Calculated properties

crystal  space group  method  remark  result
Ga₄Rh₃Ni  Fmmm, #69  r2SCAN meta-GGA  -  resistivity times mean free path along worst axis 22.5 ×10⁻¹⁶ Ω m²
Hf2VPd4As4  Pm  r2SCAN meta-GGA  -  theoretical band gap with spin-orbit coupling 0.00 eV
VRb₂IBr₅  Imm2, #44  r2SCAN+U+rVV10  -  energy above hull 69 meV/atom; density 4.27 g/cm³; formation energy with spin-orbit coupling -1.317 eV/atom
YGe₂TaO₈  I4̄m2, #119  r2SCAN shifted to the HSE06 gap  -  refractive index at 589 nm (across c) 1.95; refractive index at 589 nm (along c) 2.06
C₉H₁₇B₉FeO₂  P1̄, #2  r2SCAN+rVV10  -  electron density of states mass 12 m_e; effective density of conduction states at 300 K 1.1e+21 per cm³; distance to the next conduction band 0.00 eV; hole mass 34 m_e; hole density of states mass 12 m_e; effective density of valence states at 300 K 1.1e+21 per cm³
NpPb₂KCl₈  P2/m, #10  r2SCAN+rVV10  -  hole mass (at 4° from [101]) 5.0 m_e; hole mass (along [10−1]) 50 m_e
Tl3CdNi2F9  P-3m1  r2SCAN+U  -  Neel temperature 56 K; mean field temperature 108 K; Curie Weiss temperature -123 K; magnon bandwidth 27 meV; fastest magnon speed 9.8 km/s; slowest magnon speed 6.8 km/s
Y2Ag3  I4/mmm  r2SCAN meta-GGA  metallic, and in good metals electrons carry most of the heat  electronic thermal conductivity by Wiedemann Franz at 300 K 30 W/(m K); bulk over shear modulus 2.81; longitudinal sound speed 3.90 km/s; transverse sound speed 1.91 km/s; mean sound speed 2.15 km/s; Debye temperature 227 K; minimum lattice thermal conductivity 0.54 W/(m K)
12R-PbI₂  -  r2SCAN+rVV10  -  hole mass (in the ab plane) 1.4 m_e; hole mass (along c) 0.82 m_e
MnFe5Ge3  P-31m  r2SCAN meta-GGA  -  mean Bader basin volume (Mn) 11.0 Å³; mean Bader basin volume (Fe) 11.4 Å³; mean Bader basin volume (Ge) 15.1 Å³
ScBi₃O₆  R3̄, #148  r2SCAN meta-GGA  -  mean Bader charge (Bi) 1.90 e; mean Bader charge (Sc) 2.10 e; mean Bader charge (O) -1.30 e
K₂PbCuN₆O₁₂  Fmmm, #69  r2SCAN meta-GGA  -  bulk over shear modulus 2.97; longitudinal sound speed 3.81 km/s; transverse sound speed 1.84 km/s; mean sound speed 2.07 km/s; Debye temperature 257 K; minimum lattice thermal conductivity 0.73 W/(m K)